DFT results

Compound	Method	Depth of the first electron [eV]	Correlation energy U [eV]
vacant four-coordinate lattice site next to La in HfO₂ at a chemical potential offset Δμ(O) = −2.4 eV	HSE06	2.16	0.603